First-principles data

| Compound | Symmetry | Case | Method | Result |
|---|---|---|---|---|
| B2AsP | P-4m2 | neutral As on the B site (As_B), 32-atom supercell, elemental reference states | DFT (PBEsol) | E_form 3.9 eV |
| SrAlNbO5 | C2/c | Sn incorporated on the Nb sublattice (Sn_Nb), sublattice concentration 1/4 | TM | total magnetic moment per cell 1 μB; largest local magnetic moment (spin contribution) 0.103 μB |
| (1 0 0) YTaGe surface | P4/nmm | film 6.0 angstroms in thickness | vdW-DF3-opt1 | work function Φ 3.9 eV |
| Ta3W3Mo | R3m | neutral Mo-site vacancy (V_Mo), 28-atom supercell, elemental reference states | r2SCAN meta-GGA | E_form 5.0 eV |
| RaAg2SnSe4 | I222 | neutral Se on the Ag site (Se_Ag), 32-atom supercell, elemental reference states | DFT (PBEsol) | E_form 0.6 eV |
| FePtPdNi5 | P4/mmm | Mn incorporated on the Ni sublattice (Mn_Ni) (next to 4 Fe and 8 Ni), sublattice concentration 1/20 | DFT (PBEsol) | mean density of states in a window of roughly ±0.4 eV centred on E_F 1.173 states/eV per atom; spin polarization near the Fermi level -36.23 %; total magnetic moment per cell 28.22 μB; largest local magnetic moment (spin contribution) 3.121 μB |
| L12 PdCu3 | Pm-3m | In substituting for Cu, 1 in 24 | MACE-MPA-0 (machine-learned potential) | substitution energy E_sub -0.3 eV |
| TiTaNbCo9 | Amm2 | neutral Co-site vacancy (V_Co) (next to 8 Co, 2 Nb and 2 Ti), 24 atoms per supercell | r2SCAN meta-GGA | mean radial displacement of the defect's first coordination shell (positive outward) -0.024 Å; largest displacement of a host atom 0.187 Å |
| SnZnCrSe4 | Imma | Ga substituting for Sn, 1 in 4 | HSE06 hybrid DFT | mean density of states in a window of roughly ±0.4 eV centred on E_F 0.212 states/eV per atom; spin polarization near the Fermi level 39.27 %; total magnetic moment per cell 11.16 μB; largest local magnetic moment (spin contribution) 3.155 μB |
| ZrTi2In5 | I4/mmm | neutral Zr on the In site (Zr_In) (next to 6 In, 4 Ti and 2 Zr), 32-atom supercell, elemental reference states | PET-MAD-S 1.6 (machine-learned potential) | E_form 0.4 eV |
| ordered TiTa0.5Nb0.5C2 | Pmm2 | P incorporated on the C sublattice (P_C) (site 4 of 4), sublattice concentration 1/16 | DFT (PBEsol) | mean density of states in a window of roughly ±0.4 eV centred on E_F 0.316 states/eV per atom |
| magnesium orthogermanate | Fd-3m | - | r2SCAN meta-GGA | enthalpy of formation -2.6 eV/atom |